Task: estimate the r²SCAN result for the (001) surface of Ba2CoN2 (I4/mmm) (19.0 Å film) (remark: doubtful).
Answer: orbital magnetic moment μL of the most magnetic species 0.106 μ_B

Q: What does r2SCAN+rVV10 give for the (001) surface of NiAu (P4/nmm) (13.9 Å film) (remark: doubtful)?
A: The orbital magnetic moment μL of the most magnetic species is 0.067 μ_B.

Q: What does PBEsol give for beta-cobalt?
A: The orbital magnetic moment μL of the most magnetic species is 0.068 μ_B.

Q: What does LDA give for tetragonal NiPt (I41/amd)?
A: The orbital magnetic moment μL of the most magnetic species is -0.014 μ_B.

Task: estimate the r²SCAN result for Ni5Ag3 (Cmmm) (remark: doubtful).
Answer: orbital magnetic moment μL of the most magnetic species 0.062 μ_B

Q: What does r²SCAN give for the (001) face of tetragonal Co2Cu2Al (I4/mmm) (7.1 Å film) (remark: doubtful)?
A: The orbital magnetic moment μL of the most magnetic species is 0.060 μ_B.

Task: estimate the WC result for tetragonal ordered Ta0.5Nb0.5FeCoGa (P-4m2) (remark: doubtful: the result may have an error that comes from the set-up or the analysis).
Answer: orbital magnetic moment μL of the most magnetic species 0.006 μ_B

Q: What does PBEsol give for cubic TaFe (Pm-3m)?
A: The orbital magnetic moment μL of the most magnetic species is 0.039 μ_B.